Within rSCAN, AuCu2 (Immm) is found to have a density of states N(E) averaged over approximately EF ± 0.2 eV of 0.264 states/eV per atom and a Fermi-surface average of vF of 10.43 10⁵ m/s.
Within optB88-vdW+U, Mn2ScSi2 (I4/mmm) is found to have a density of states N(E) averaged over approximately EF ± 0.2 eV of 0.577 states/eV per atom, a spin polarization near EF of 16.63 % and a largest on-site spin moment of 1.738 μ_B.
La2Al3Ge (Pmm2) was studied in PBEsol+D3(BJ) (remark: doubtful), where its density of states N(E) averaged over approximately EF ± 0.2 eV equals 0.395 states/eV per atom.
Within GGA-PBEsol, B19 PtTi is found to have a density of states N(E) averaged over approximately EF ± 0.2 eV of 0.984 states/eV per atom and a Fermi-surface average of vF of 3.434 10⁵ m/s.
Within HISS+SOC, Ag3Sb (Pmmn) (+2.25% biaxial strain in the (010) plane) is found to have a density of states N(E) averaged over approximately EF ± 0.2 eV of 0.113 states/eV per atom, a strain energy per atom of 6.058 meV per atom and an average in-plane stress (tensile positive) of 2.182 GPa.
CTi (P-6m2) was studied in GGA-PBEsol, where its density of states N(E) averaged over approximately EF ± 0.2 eV equals 0.184 states/eV per atom and its Fermi-surface average of vF equals 2.593 10⁵ m/s.
Within LDA, CuInLa2Si2 (P-6m2) is found to have a density of states N(E) averaged over approximately EF ± 0.2 eV of 0.680 states/eV per atom.
Within optB88-vdW, ScHfPtPd (F-43m) is found to have a density of states N(E) averaged over approximately EF ± 0.2 eV of 0.821 states/eV per atom and a Fermi-surface average of vF of 4.681 10⁵ m/s.
AlCa3O (Pm-3m) (-1% uniaxial strain along [110]) was studied in HSE, where its density of states N(E) averaged over approximately EF ± 0.2 eV equals 0.506 states/eV per atom.
Within r²SCAN+SOC, Nb8Pd (I4/mmm) is found to have a density of states N(E) averaged over approximately EF ± 0.2 eV of 0.842 states/eV per atom.
CaCo2SiSb (I4mm) (-1.2% biaxial strain in the (001) plane) was studied in LDA, where its density of states N(E) averaged over approximately EF ± 0.2 eV equals 0.569 states/eV per atom.
Within GGA-PBEsol, CoGe2 (Pnnm) is found to have a density of states N(E) averaged over approximately EF ± 0.2 eV of 0.516 states/eV per atom, a ħω_p (directional average) of 4.471 eV, a directionally averaged resistivity–mean free path product of 13.19 10⁻¹⁶ Ω m² and an E − E(I4/mcm) of 81.82 meV per atom.